Crystal	Space group	Case	Functional	Remark	Result
surface-hydroxylated α-Al$_2$O$_3$(0001) with bridge-bonded OH at an areal density of 15.3 nm⁻²	-	band of the rock of CH3 bonded to C (the lower in wavenumber of 2 such; 2 modes per cell) at the reacting site after the step O-H* + Hf(MeCp)2Me(OMe) → O-Hf(MeCp)2(OMe)* + CH4, lateral cell size 1.4 nm²	DFT (PBEsol)	not checked against measurements; the product may have lower forms	IR intensity per cell with the field normal to the surface 0.0 km/mol
pristine NiAl(110)	-	F atom (bonded to Al of the surface) of reacted CF (split into C (on Al and Ni) and F (on Al)), at a coverage of 1.08/nm²	r2SCAN on r2SCAN+rVV10 geometries	other products may be lower	ground-state q$_{Bader}$(F) -0.87 e; Bader charge on core-ionised F, counting the hole's positive charge -0.06 e; extra electrons in the adsorbate's Bader volumes with the core hole relative to the ground state (overestimate of charge transfer) 0.30
H$_2$O$_2$ + Si(OH)$_3$(SiH$_3$) reaction yielding Si(OH)$_3$(OOH) + SiH$_4$ in water	-	1 molar in pure water, molecules treated as undissociated, explicit solvent omitted	PBE0-D3(BJ)/SMD//B3LYP-D4	checked against only a few measurements	Gibbs free energy change for the reaction at 25 °C -84.8 kJ/mol
a single Ir adatom on one layer of pseudomorphic Pt on Ir(111)	-	-	transition-state theory on RPBE with r2SCAN+rVV10's prefactor	not checked against measurements; functionals disagree on its spin; the added element's arrangement is assumed	hopping rate per path in the easiest direction at 25 °C 1.4e+08 s⁻¹; hopping rate per path in the easiest direction at 100 °C 9.6e+08 s⁻¹; hopping rate per path in the easiest direction at 250 °C 8.3e+09 s⁻¹; hopping rate per path in the easiest direction at 400 °C 2.7e+10 s⁻¹
Pt(CH$_3$)(CO)$_2$* → Pt(CH$_3$)(CO)* + CO* on Si-terminated PtSi(011) (b < a < c)	-	-	rev-vdW-DF2	this method missed its lab check	reaction barrier measured from the adsorbed reactant 0.27 eV
H + Pd system (two neutral atoms in free space)	-	lowest state found, E(AB) − E(A) − E(B)	scalar-relativistic r2SCAN	not checked against measurements	pair interaction energy at an interatomic distance of 0.25 Å 602.7 eV; pair interaction energy at an interatomic distance of 0.3 Å 412.7 eV; pair interaction energy at an interatomic distance of 0.35 Å 288.8 eV; pair interaction energy at an interatomic distance of 0.4 Å 204.2 eV; pair interaction energy at an interatomic distance of 0.45 Å 145.7 eV; pair interaction energy at an interatomic distance of 0.5 Å 104.8 eV
Ge$_4$Se$_3$S	P$\bar{1}$, no. 2	arsenic on the germanium site ($\mathrm{As_{Ge}}$), ordered alloy, Wyckoff position 2i with 1 S and 2 Se neighbors at an average distance of 2.53 Å	r2SCAN+rVV10 with HSE06 band edges	this method missed its lab check	(+1/-1) CTL above the VBM 0.88 eV; (+1/-1) CTL below the CBM 0.58 eV
NiSi$_2$	Fm$\bar{3}$m, no. 225	freestanding (100) thin film (t = 0.45 nm), 3-atomic-layer slab, Si termination on both surfaces, 300 K, current ∥ [011]	RPBE on rescaled r2SCAN geometries	not checked against measurements	ballistic Landauer conductance per width 8.93 G₀/nm; ballistic conductance normalised to cross-sectional area 1.52 ×10¹⁵ S/m²; ballistic conductance per unit area normalised by its bulk value 2.55; bulk-normalized conductivity (CRTA, same τ as bulk) 3.31
the gas-phase dissociative electron attachment e⁻ + LuH3 → LuH2 + H⁻	-	-	CCSD(T)//ωB97X-D3(BJ)	not checked against measurements	thermochemical reaction threshold ΔE(0 K) 2.37 eV
second intermediate in the aqueous cleavage of the Si-O bond of SiF3-OSi(OH)2F (a cluster model of SiO2) by water (helped by H3PO4)	-	3 further explicit waters, etchant at 1 mol/L, associative path; at this point: adduct	ωB97M-V/SMD//B3LYP-D4	-	WBI(Si–O_leaving) 0.66; IAO net charge q(Si) of the central atom 2.02 e; IAO-derived partial atomic charge on the O being displaced -1.02 e
Rh(111) (clean surface)	-	C atom (in C4H12N2Si; bonded to 3 H and N; one of 4 alike) of reacted SiH2(NMe2)2 (split into C4H12N2Si (on Rh) and 2 × H (on Rh)), at a coverage of 1.01/nm²	r2SCAN ΔSCF on r2SCAN+rVV10 geometries	not checked against measurements; other products may be lower; the hole is probably overscreened in this small cell; a charge-transfer final state, so the main line may lie higher	core-level C 1s binding-energy shift (relative to C bonded to 3 H and N in gaseous SiH2(NMe2)2, after adding the adsorbate-free surface's work function) 0.03 eV; final-state (screening) part of the C 1s shift (relative to C bonded to 3 H and N in gaseous SiH2(NMe2)2, after adding the adsorbate-free surface's work function) -1.54 eV
diamond-cubic Ge	Fd-3m	Zn on Ge's site, in its lowest form at each charge	DFT (r2SCAN)	-	diagonal component of the isotropic elastic dipole tensor, P$_{11}$ = P$_{22}$ = P$_{33}$ (charge state -2, E$_F$ at VBM, positive for lattice expansion) 0.7 eV
ZrNi$_4$P$_2$	P4$_2$/mnm, no. 136	after r2SCAN structural relaxation	r2SCAN with spin–orbit coupling	-	product of bulk resistivity and electron mean free path for current along a, with constant mean free path 13.4 ×10⁻¹⁶ Ω m²; ρ₀λ product along c (constant mean free path approximation) 10.6 ×10⁻¹⁶ Ω m²; ρλ product (constant mean free path, from the direction-averaged conductivity) 12.3 ×10⁻¹⁶ Ω m²
amorphous InGaZnO4 with 6.9 OH per nm²	-	reaction O-H* + Ru(EtCp)2 → O-Ru(EtCp)* + EtCpH (Ru(EtCp)2 = bis(ethylcyclopentadienyl)ruthenium) at a full inhibitor layer of (dimethylamino)trimethylsilane (bound by SiMe3(NMe2) + H* → SiC3H9* + C2H7N; 3.4 per nm²), less one molecule per cell,, 1.16 nm² cell	HSE06-D3(BJ)//r2SCAN+rVV10	not checked against measurements; one patch of a glass that a learned potential made; the slab has a lower form	TS energy relative to separated reactants 3.62 eV; activation barrier relative to the adsorbed state 4.42 eV; change in transition-state energy on inhibition, inhibited minus uninhibited, most favourable site on each surface 2.90 eV; ΔE$_{rxn}$ (separated reactants → adsorbed products) 2.85 eV; net reaction energy with reactants and products at infinite separation 2.59 eV
AlN	-	ruthenium on the aluminum site ($\mathrm{Ru_{Al}}$), net magnetization 1 μB (q = +2), 0 μB (q = +1)	HISS	such values missed their lab check	full width at half maximum of the emission band at 0 K for electron capture at charge +2 0.56 eV
reaction AlCpCl2* → AlCpCl* + Cl* on Al/Sc-terminated Al3Sc(111)	-	-	r2SCAN+rVV10//rev-vdW-DF2	this method puts whole depositions too far uphill	ΔE of reaction with adsorbates at infinite separation -0.13 eV